Simulation summary

Compound  Space group  Case  Functional  Remark  E_form [eV]
SiGe7  Pmm2  neutral Ge vacancy (site 5 of 5), 32-atom cell, Si-rich  MACE-MPA-0 (machine-learned potential)  -  2.24
potassium niobate (KNbO3)  Pm  neutral lithium interstitial defect, 30-atom supercell, elemental reference states  DFT-PBEsol  doubtful: a reported test of magnetic order or of stability may not show what is said of it  -0.63
1T-platinum diselenide  P-3m1  neutral antisite platinum on the selenium sublattice, Pt-rich limit, 27-atom supercell  DFT-PBEsol  -  0.15
W2MoSi6  C222  neutral antisite molybdenum on the tungsten sublattice, 36-atom supercell, elemental reference states  DFT-PBE  doubtful: it includes the strain energy of another functional's geometry  -0.58
VTa2NbC4  Pmm2  neutral V vacancy, 32-atom cell, from the pure elements  rev-vdW-DF2  doubtful: it includes the strain energy of another functional's geometry  4.20
GaAl2N3  Cmc21  neutral vacant nitrogen site (next to 4 Al), 24-atom supercell, elemental reference states  PBE+D3(BJ)  doubtful: it includes the strain energy of another functional's geometry  6.02
ordered Si0.5Ge0.5  P1  neutral vacant germanium site (site 1 of 4), Ge-rich limit, 32-atom supercell  DFT-PBE  doubtful: it includes the strain energy of another functional's geometry  2.91
TaSiC2  P3m1  neutral hydrogen interstitial defect, 36-atom supercell, elemental reference states  AM05  doubtful: it includes the strain energy of another functional's geometry  0.71
Al5B2P7  Cm  neutral vacant aluminum site (site 1 of 3), 28-atom supercell, elemental reference states  DFT-r2SCAN  -  3.80
spinel MgGa2O4  Fd-3m  neutral Mg vacancy, 28-atom cell, from the pure elements  PBE+D3(BJ)  doubtful: it includes the strain energy of another functional's geometry  9.15
tantalum digermanide (TaGe2)  P3212  neutral hydrogen interstitial defect, Ta-rich limit, 27-atom supercell  DFT-PBE  -  0.90
potassium molybdate (K2MoO4)  Fd-3m  neutral vacant molybdenum site, 28-atom supercell, elemental reference states  DFT-r2SCAN  -  17.11
ordered In0.2Ga0.8As  Cm  neutral antisite indium on the gallium sublattice (site 2 of 4), 30-atom supercell, elemental reference states  DFT-PBE  doubtful  0.25
Fe3Co2Al  P4/mmm  neutral vacant iron site (8-fold site), 24-atom supercell, elemental reference states  DFT-PBEsol  -  1.69
ZB gallium arsenide  -  neutral antisite arsenic on the gallium sublattice, As-rich limit, 32-atom supercell  PET-OMat-S (machine-learned potential)  -  1.23
WZrSb2Cl2  P-6m2  neutral antisite tungsten on the antimony sublattice, 24-atom supercell, elemental reference states  rev-vdW-DF2  -  1.42